DFT results

Compound & Space group & System & Theory & Remark & Result \\
\hline
amorphous InGaZnO4 (cooled at 270 K/ps) & - & O atom (bonded to 1 In, 2 Ga and 1 Zn; 3.04 Å from the defect) at an O vacancy (charge 0; the missing O was bonded to 1 In, 1 Ga and 1 Zn; nearest metals Ga at 1.6 Å, In at 2.4 Å, Zn at 2.5 Å, Zn at 2.8 Å and In at 3.0 Å) & HSE06 on r²SCAN geometries & such values missed their lab check; a learned potential made the glass; it may ionize in a larger cell & ¹⁷O QCC (C_Q) -2.39 MHz \\
low quartz (silicon(IV) oxide) & - & Si-site Cr, total magnetic moment 2 μB for q = 0 and 3 μB for q = -1 & r2SCAN & this method missed its lab check & (0/-1) thermodynamic transition level above the valence band edge 4.18 eV; (0/-1) thermodynamic transition level below the conduction band edge 2.42 eV \\
baddeleyite-type hafnium(IV) oxide & - & Hf-site Au, defect charge of -1 & r2SCAN & - & Bader atomic charge at a single Hf site (distance to defect centre: 3.2 Å) 2.64 e; Bader atomic charge at a single Hf site (distance to defect centre: 3.5 Å) 2.64 e; average Bader charge of 3 Hf atoms 3.6 Å from the defect center 2.65 e; Bader atomic charge at a single Hf site (distance to defect centre: 4.0 Å) 2.63 e \\
diamond cubic elemental silicon & - & interstitial C atom, charge +1, spin 1/2, about C2v symmetry, nucleus: Si with 4 Si at 2.34 to 2.36 Å, 3.29 Å from the atom with the most spin, mean of 4 alike & r²SCAN on HSE06 geometries & - & Voronoi spin population of the atom 0.036 electrons \\
β-Si3N4(0001) with 6.0 OH and 6.0 NH per nm², carrying the product of Ru(dmbd)(CO)3 → Ru(dmbd)(CO)2* + CO & - & reaction Ru(dmbd)(CO)2* + H2 → RuH(CO)2(dmbd·H)*, 1.50 nm² cell, gas at 10 Pa & transition-state theory on ωB97M-V//r²SCAN+rVV10 & not checked against measurements; a lower path may exist; the product can fall back, so it assumes a further step that takes 1 s; the saddle may be that of another motion; the slab has a lower form & log10 of the site-normalized net reaction rate in s⁻¹ at 150 °C, with competing channels neglected -4.5; log10 of the site-normalized net reaction rate in s⁻¹ at 250 °C, with competing channels neglected -5.4; log10 of the site-normalized net reaction rate in s⁻¹ at 350 °C, with competing channels neglected -6.2; log10 of the site-normalized net reaction rate in s⁻¹ at 450 °C, with competing channels neglected -6.8 \\
Ru(0001)-(2×2) with 0.25 ML of O in hcp sites & - & Si atom (bonded to 2 C and 2 Cl) of intact adsorbed SiMe2Cl2, adsorbed at a surface density of 0.99 × 10¹⁴ per cm² & r²SCAN ΔSCF on r²SCAN+rVV10 geometries & not checked against measurements; at best metastable, as a reacted form is lower & core-level Si 2p3/2 binding-energy shift (relative to Si bonded to 2 C and 2 Cl in gaseous SiMe2Cl2, after adding the adsorbate-free surface's work function) -0.88 eV; initial-state part of the Si 2p3/2 shift (relative to Si bonded to 2 C and 2 Cl in gaseous SiMe2Cl2, after adding the adsorbate-free surface's work function) 0.95 eV; final-state (screening) part of the Si 2p3/2 shift (relative to Si bonded to 2 C and 2 Cl in gaseous SiMe2Cl2, after adding the adsorbate-free surface's work function) -1.83 eV \\
SrAu3In3 & Pmmn & r2SCAN structure, axes a < b < c & LAK & - & G/A (ballistic) across (111) 0.442 ×10¹⁵ S/m² \\
amorphous Ga-Zn oxide (Ga:Zn = 5:1) & - & O atom (bonded to 2 Ga and 1 Zn; 3.20 Å from the defect) at interstitial H (charge +1; as a hydroxyl; nearest metals Ga at 2.3 Å, Ga at 2.4 Å, Zn at 2.4 Å, Ga at 2.7 Å and Ga at 2.8 Å) & r2SCAN & not checked against measurements; a learned potential made the glass; without the cell's charged background, about 0.2 eV higher per unit of positive charge; with the core hole its sign may differ & ΔE$_{B}$(O 1s, initial state) with respect to the pristine-film O average -0.01 eV; initial-state ΔBE(O 1s) vs. the same atom without the defect 0.05 eV \\
wurtzite-structure Al$_{0.67}$Sc$_{0.33}$N with 2.08% of its cation sites occupied by In & - & 0 GPa, Al$_{31}$Sc$_{16}$InN$_{48}$ quasirandom supercell, single configuration & LDA & the same calculation in r2SCAN+rVV10 missed its lab check & thickness coupling coefficient kt² 25.7 % \\
pristine Mo(110) & - & ordered monolayer of the thiol C11H24OS (R-SH → RS* + ½ H2, R = 11-hydroxyundecyl), coverage 3.58 molecules nm⁻², 1 per surface cell & optB88-vdW on rev-vdW-DF2 geometries & not checked against measurements; noisy by about 0.05 eV & work function of the bare surface 4.85 eV \\
pristine Rh(111) & - & ordered monolayer of the thiol C12H26S (R-SH → RS* + ½ H2, R = dodecyl), coverage 4.6 molecules nm⁻², 2 per surface cell & BEEF-vdW on rev-vdW-DF2 geometries & this kind of calculation missed its lab check; such changes were mostly too negative & change in work function after coating (Δφ) -1.54 eV \\
amorphous In-Zn-O with In:Zn = 1:5 & - & O atom (bonded to 1 In and 2 Zn; 3.24 Å from the defect) at an O vacancy holding one H (charge -1; as H on metal; the missing O was bonded to 3 In; nearest metals In at 2.1 Å, In at 2.1 Å, In at 2.3 Å, In at 3.5 Å and Zn at 3.5 Å) & LAK on r²SCAN geometries & such values missed their lab check; a learned potential made the glass; it may ionize in a larger cell; metals trap two of the electrons, and in HSE06 such forms are almost never as stable as charge +1 & ¹⁷O QCC (C_Q) 3.60 MHz \\
isolated slab of 8 cation layers cleaved from bulk α-Al$_{2}$O$_{3}$ (corundum, R$\bar{3}$c) along the (01$\bar{1}$2) plane & - & planes indexed using lattice constants 4.8, 4.8, 13.0 Å, after adsorption of 1 HCl on each face of the 24 Å² cell & LDA on r²SCAN+rVV10 geometries & not checked against measurements & surface energy σ (mean of both faces, relative to the crystal and free HCl at 0 K) 0.64 J m-2; energy with respect to the bulk α phase (corundum, R$\bar{3}$c) and gas-phase HCl at 0 K 120.5 meV per cation; adsorption energy per HCl relative to the bare film (negative if favorable) -2.122 eV \\
amorphous In-Zn-O with In:Zn = 1:3 & - & O atom (bonded to 4 Zn; 3.37 Å from the defect) at interstitial H (charge +1; as a hydroxyl; nearest metals Zn at 2.5 Å, Zn at 2.5 Å, Zn at 2.6 Å, Zn at 2.6 Å and Zn at 2.6 Å) & HSE06 on r²SCAN geometries & such values missed their lab check; a learned potential made the glass; includes a lasting rearrangement of the glass & ¹⁷O QCC (C_Q) 4.60 MHz \\
clean Si(001)-2x1 & - & reaction Si3H8(g) → SiH(SiH3)2* + H* (dissociative adsorption) at neighbouring atoms of two dimers in one row (bare Ge and bare Ge), lateral cell area of 2.36 nm² & r²SCAN+rVV10 & a state with two lone dangling bonds may have a lower, spin-polarized form & interatomic distance of the newly created Si-Ge bond in the reaction product 2.38 Å; interatomic distance of the newly created H-Ge bond in the reaction product 1.54 Å \\
amorphous oxide with a metal composition of In:Ga:Zn = 1:1:2 & - & Zn atom (bonded to 5 O; to 4 O without the defect; 2.47 Å from the defect) at interstitial H (charge +1; as a hydroxyl; nearest metals Zn at 2.2 Å, Zn at 2.4 Å, Zn at 2.5 Å, Ga at 2.5 Å and In at 2.7 Å) & r2SCAN & not checked against measurements; a learned potential made the glass; without the cell's charged background, about 0.2 eV higher per unit of positive charge; with the core hole its sign may differ & ΔE$_{B}$(Zn 1s, initial state) with respect to the pristine-film Zn average 0.22 eV; initial-state ΔBE(Zn 1s) vs. the same atom without the defect -0.07 eV \\